| compound | space group | system | functional | remark | surface energy [J/m2] |
|---|---|---|---|---|---|
| VIr2Al8 | Immm | (001) surface, 16.6 Å film | MACE-MPA-0 (machine-learned potential) | - | 1.8 |
| TaPd₃ (100) surface | Pmmn, #59 | 6.8 Å film | r2SCAN+SOC | doubtful: it includes the strain energy of another functional's geometry | 1.9 |
| Ta₂Ir₂AlSb (110) surface | I4̄2d, #122 | 6.4 Å film | r²SCAN | - | 2.4 |
| ordered Cd₀.₂Zn₀.₈Se₀.₄Te₀.₆ (010) surface | Cm, #8 | 8.5 Å film | PET-OMAD-S (machine-learned potential) | - | 0.3 |
| TiNi₂Ga (110) surface | P4/mmm, #123 | 4.3 Å film | PBEsol | - | 1.4 |
| Nb₂W₂Mo₃ (100) surface | C2/m, #12 | 5.0 Å film | r²SCAN | - | 3.3 |
| half-Heusler ZrPdGe (110) surface | - | 8.6 Å film | LDA | doubtful: it includes the strain energy of another functional's geometry | 2.2 |
| Ag₂In (010) surface | Pnma, #62 | 8.4 Å film | optPBE-vdW | doubtful: it includes the strain energy of another functional's geometry | 0.7 |
| ZrGeO4 | I41/a | (101) surface, 8.8 Å film | rigid-ion Morse (force field) | - | 2.2 |
| Sc3CuAl2 | P4/mmm | (101) surface, 6.1 Å film | HSE06 | doubtful: it includes the strain energy of another functional's geometry | 1.5 |
| ordered PbS₀.₆Se₀.₄ (110) surface | C2/m, #12 | 8.0 Å film | r²SCAN | - | 0.4 |
| NiCuAl2 | Fm-3m | (110) surface, 10.3 Å film | PET-OMat-S (machine-learned potential) | - | 1.2 |
| LaSc₂NO₂ (112̄0) surface | P3̄m1, #164 | 9.7 Å film | r²SCAN | - | 2.0 |
| Ta₄Ga₂C (100) surface | Pbam, #55 | 10.8 Å film | HSE06 | doubtful: it includes the strain energy of another functional's geometry | 2.7 |
| Ba2SrZn | P4mm | (110) surface, 5.7 Å film | r²SCAN | - | 0.4 |
| Ta₅Nb₂Ni₆ (101̄1) surface | R3̄m, #166 | 12.5 Å film | HSE06 | doubtful: it includes the strain energy of another functional's geometry | 2.9 |
| Mg5Au6Ga | Immm | (001) surface, 20.8 Å film | r²SCAN | - | 0.9 |
| V₃W₃Mo₂ (010) surface | Immm, #71 | 10.9 Å film | PET-OMat-S (machine-learned potential) | - | 2.9 |
| Sc₆SiSe₃S₂ (010) surface | C2/m, #12 | 11.2 Å film | HSEsol | doubtful: it includes the strain energy of another functional's geometry | 1.1 |
| PbSn₅Te₆ (010) surface | C2/m, #12 | 6.7 Å film | PET-OMat-S (machine-learned potential) | - | 0.4 |
| LaAu₂ZnGa (100) surface | I4̄m2, #119 | 8.6 Å film | r2SCAN+SOC | - | 1.1 |
| Zr₆NbRh₅ (001) surface | Immm, #71 | 13.7 Å film | r²SCAN | - | 1.6 |
| half-Heusler TaIrGe (110) surface | - | 6.3 Å film | PET-MAD-S 1.6 (machine-learned potential) | - | 2.4 |
| CsAuC₂ (110) surface | P4/mmm, #123 | 6.7 Å film | HSE06 | - | 0.1 |
| V3Mo2Rh | P4/mmm | (110) surface, 4.3 Å film | HSE12 | doubtful: it includes the strain energy of another functional's geometry | 2.8 |
| Hf₄FeSi (101) surface | P4/mcc, #124 | 4.1 Å film | PET-OMat-S (machine-learned potential) | - | 1.8 |
| Ti4InSbN2 | P-6m2 | (11-20) surface, 4.7 Å film | HSE06 | doubtful: it includes the strain energy of another functional's geometry | 1.5 |
| Rh₅Co (101̄0) surface | P3̄m1, #164 | 6.9 Å film | HSE06 | doubtful: it includes the strain energy of another functional's geometry | 2.1 |
| Ba₂AuO₂I (112̄0) surface | R3̄m, #166 | 6.5 Å film | revTPSS | doubtful: it includes the strain energy of another functional's geometry | 0.4 |
| MgZn2Te3 | I-4m2 | (100) surface, 8.7 Å film | PBEsol | - | 0.3 |
| La₅YSb₆ (010) surface | C2/m, #12 | 6.8 Å film | PBEsol | - | 1.1 |
| InSnBr₃ (112̄0) surface | R3c, #161 | 8.0 Å film | HSE06 | doubtful: it includes the strain energy of another functional's geometry | 0.0 |